| Formula | Space group | Theory | Theoretical density [g/cm^3] | Average nearest-neighbor distance [Å] | a [Å] | Cell length b [Å] | Cell parameter along the c axis [Å] | Average nearest-neighbor distance around Ge (CN = 6) [Å] |
|---|---|---|---|---|---|---|---|---|
| PbSrSiGeO6 | Pmmm | PBEsol | 7.688 | 2.005 | 3.775 | 5.298 | 5.309 | 1.916 |